r2SCAN meta-GGA predicts that Mg6Pt (Cmcm, orthorhombic) has a net magnetization of 0.00 μB per atom.
r2SCAN meta-GGA predicts that KP3O8 (P-3) has a net magnetization of 0.00 μB per atom.
r2SCAN meta-GGA gives YCu3AgBe (R3m, rhombohedral) a net magnetization of 0.00 μB per atom.
HSE06+D3 predicts that Li2PbGeO4 (I-42m, tetragonal) has a net magnetization of 0.00 μB per atom.
r2SCAN meta-GGA predicts that UPt2Zn4 (P4_2/mnm, tetragonal) has a net magnetization of 0.00 μB per atom.
r2SCAN meta-GGA gives YZr26P27 (Fm-3m, cubic) a net magnetization of 0.00 μB per atom.
DFT (PBEsol) gives V5Se4 (I4/m, tetragonal) a net magnetization of 0.00 μB per atom.
r²SCANh predicts that W23TcN48 (C222, orthorhombic) has a net magnetization of 0.00 μB per atom.